First-principles data

Formula	Symmetry	System	Theory	Result
HgIBr	Pnma	-	r2SCAN+D4	magnetic moment per atom 0.00 μB per atom
Nb2RuB2	P4/mbm	-	r²SCAN	volume per atom 11.9 Å³/atom
CaPdPb	P-62m	-	GGA-PBE	D_calc 8.16 g cm⁻³; energy relative to competing phases -38 meV/atom; cohesive energy 3.47 eV per atom; electronic density of states at the Fermi level N(EF) 0.50 per eV per atom
Li2Au2I5Br3	P1	no spin	r2SCAN+rVV10	volume per atom 30.6 Å³/atom
Rb2LiScF6	Fm-3m	-	r2SCAN0	theoretical Eg^dir 10.77 eV; D_calc 3.95 g cm⁻³; energy relative to competing phases -4 meV/atom
VO2	I4/mmm	-	r2SCAN+U	largest atomic magnetic moment 0.68 μ_B; saturation magnetisation μ_0M_s 0.00 T; lowest energy among non-FM spin configurations, referenced to FM -10.7 meV per magnetic atom
CdB2O4	C2/c	-	r²SCAN	D_calc 4.44 g cm⁻³; energy relative to competing phases 36 meV/atom; cohesive energy 5.77 eV per atom
PaPtSi	P63/mmc	-	r²SCAN	enthalpy of formation -1.03 eV per atom
LaCuZn3	Cmcm	-	r²SCAN	D_calc 7.06 g cm⁻³; cohesive energy 2.75 eV per atom; electronic density of states at the Fermi level N(EF) 0.666 per eV per atom
VNi2Be3Si	P4/nmm	-	r2SCAN+rVV10	magnetic moment per atom 0.00 μB per atom
Na4FeO3	Pmmn	-	r²SCAN	largest atomic magnetic moment 3.14 μ_B; saturation magnetisation μ_0M_s 0.00 T; lowest energy among non-FM spin configurations, referenced to FM -24.4 meV per magnetic atom
RuOs8Pd	P3m1	no spin	r²SCAN	volume per atom 14.1 Å³/atom
ThNbSe2Br6	C2/m	-	r2SCAN+rVV10	theoretical Eg^dir 1.45 eV
Lu2Ir3Si5	Ibam	-	r²SCAN	D_calc 10.99 g cm⁻³; energy relative to competing phases -18 meV/atom; cohesive energy 6.32 eV per atom; electronic density of states at the Fermi level N(EF) 0.31 per eV per atom
Eu2BrF3	P-3m1	-	r2SCAN+rVV10	volume per atom 17.9 Å³/atom
Li3Y2P3	R-3m	-	mBJ	theoretical mBJ band gap indirectness (E_dir − Eg) 0.93 eV